(0001) Cu2Ni2Co surface [P-3m1, #164], 10.2 Å thick film
functional: r²SCAN
DOS within ~0.2 eV of E_F: 0.760 states/eV per atom
spin polarization around the Fermi energy: -58.20 %
largest atomic spin magnetic moment: 1.981 μB

Au7In6Sb2 [P-3m1], (0001) surface, 18.7 Å film
functional: HISS
remark: doubtful
DOS within ~0.2 eV of E_F: 0.334 states/eV per atom

WTi2SiC4 [P3m1], (11-20) surface, 8.1 Å film
functional: r²SCAN
DOS within ~0.2 eV of E_F: 0.388 states/eV per atom

AlAu2, (110) surface slab, approx. thickness 8 Å, Mg instead of the outermost Al
functional: HSEsol
remark: doubtful
DOS within ~0.2 eV of E_F: 0.259 states/eV per atom

Zn5Ni2La, (010) surface slab, ≈7-Å-thick layer, indices in the ordered crystal's lattice basis
functional: r²SCAN
DOS within ~0.2 eV of E_F: 0.481 states/eV per atom

Zr2TaGe2 [P4/mbm], (100) surface, 3.5 Å film
functional: r²SCAN
DOS within ~0.2 eV of E_F: 1.249 states/eV per atom

MgZrRh [P4/nmm], (100) surface, 9.7 Å film
functional: HSE12s
DOS within ~0.2 eV of E_F: 0.474 states/eV per atom

(001) NiIr2 surface [Pnma, #62], 7.9 Å thick film
functional: r²SCAN
DOS within ~0.2 eV of E_F: 1.626 states/eV per atom

(110) RuVNb4 surface [P4/mmm, #123], 11.2 Å thick film
functional: BLYP
remark: doubtful
DOS within ~0.2 eV of E_F: 1.083 states/eV per atom

NbZr2Te6 [C2/m, #12], two-dimensional crystal, number of layers: 2
functional: HISS
DOS within ~0.2 eV of E_F: 0.355 states/eV per atom

(010) Al3CuSc2YGe2 surface [Amm2, #38], 5.9 Å thick film
functional: vdW-DF
DOS within ~0.2 eV of E_F: 0.279 states/eV per atom

FeMn3, (0001) surface slab, ~12 Å thick ({0001} of the parent hexagonal lattice)
functional: HSE06
DOS within ~0.2 eV of E_F: 0.555 states/eV per atom